Ta<sub>5</sub>N<sub>6</sub> (P6<sub>3</sub>/mcm, #193), indium interstitial migration by PBEsol on r2SCAN geometries (remark: not checked against measurements) => ΔE (true interstitial − most stable form, on a host atom's site) 0.00 eV
niobium nitride (P-6m2, #187), antimony interstitial migration by optB86b-vdW on r2SCAN geometries (remark: not checked against measurements) => ΔE (true interstitial − most stable form, on a host atom's site) 2.07 eV